formula  symmetry  functional  formation energy [eV per atom]
orthorhombic Au2Ni2SnBi  Cmcm  PET-OMat-S (machine-learned potential)  -0.04